First-principles data

ordered Hg0.5Zn0.5S (No. 115) | r2SCAN | mean Bader charge (Hg) 0.59 e | mean Bader charge (Zn) 0.97 e | mean Bader charge (S) -0.78 e
LiGd3S4 (No. 221) | HSE06 | theoretical band gap 0.00 eV